DFT results

PBE0-D3(BJ)//ωB97X-D3(BJ) predicts that the gas-phase dissociative ionization e⁻ + AsH(tBu) → As(tBu)⁺ (rearranged) + H + 2 e⁻ (remark: not checked against measurements) has a 0 K thermochemical threshold energy of 10.58 eV.

B2GP-PLYP-D3(BJ)//ωB97X-D3(BJ) predicts that the gas-phase dissociative electron attachment e⁻ + RhCp(py) → Rh(py) + Cp⁻ (py: pyridine) (remark: not checked against measurements) has a 0 K thermochemical threshold energy of 2.35 eV.

ωB97M-V//ωB97X-D3(BJ) predicts that Cl-atom loss on electron ionization of gaseous MgClBr (products: MgBr⁺ + Cl + 2 e⁻) (remark: not checked against measurements) has a 0 K thermochemical threshold energy of 12.31 eV.

r2SCAN-D4//ωB97X-D3(BJ) predicts that the gas-phase ion-pair formation e⁻ + MeCHO → CH2CHO⁺ (rearranged) + H⁻ + e⁻ (parent molecule: acetaldehyde) (remark: not checked against measurements) has a 0 K thermochemical threshold energy of 12.41 eV.

r2SCAN-D4//ωB97X-D3(BJ) gives dissociative electron attachment to gas-phase HfCl₃(NCO) forming NCO⁻ and HfCl₃ (remark: not checked against measurements) a 0 K thermochemical threshold energy of 2.02 eV.

ωB97M-V//ωB97X-D3(BJ) predicts that the gas-phase dissociative ionization e⁻ + CHFCl2 → CHFCl⁺ + Cl + 2 e⁻ has a 0 K thermochemical threshold energy of 11.79 eV.

ωB97M-V//ωB97X-D3(BJ) predicts that the gas-phase ion-pair formation e⁻ + PtMe2(cod) → PtMe(cod)⁺ + CH3⁻ + e⁻ (cod: 1,5-cyclooctadiene) (remark: not checked against measurements) has a 0 K thermochemical threshold energy of 8.91 eV.

CCSD(T)//ωB97X-D3(BJ) predicts that the electron-induced breakup of a free Ta(SH) molecule into atomic tantalum, the SH⁺ cation and 2 outgoing electrons (remark: not checked against measurements; a ground state's spin is unsure; an atom's spin-orbit lowering may be too small) has a 0 K thermochemical threshold energy of 13.58 eV.

B2GP-PLYP-D3(BJ)//ωB97X-D3(BJ) predicts that the reaction WF₂(g) + e⁻ → WF⁺(g) + F⁻(g) + e⁻ (remark: not checked against measurements; a ground state's spin is unsure) has a 0 K thermochemical threshold energy of 11.12 eV.

r2SCAN-D4//ωB97X-D3(BJ) predicts that the gas-phase dissociative electron attachment e⁻ + ZnMe(OiPr) → Zn(OiPr)⁻ + CH3 (remark: not checked against measurements) has a 0 K thermochemical threshold energy of 1.37 eV.

B2GP-PLYP-D3(BJ)//ωB97X-D3(BJ) predicts that the reaction AsOCl(g) + e⁻ → AsO(g) + Cl⁻(g) (remark: not checked against measurements) has a 0 K thermochemical threshold energy of -0.15 eV.

r2SCAN-D4//ωB97X-D3(BJ) predicts that dissociative electron capture by gaseous GeCl₂(NH₂) to give GeCl(NH₂)⁻ and atomic chlorine (remark: not checked against measurements) has a 0 K thermochemical threshold energy of 1.54 eV.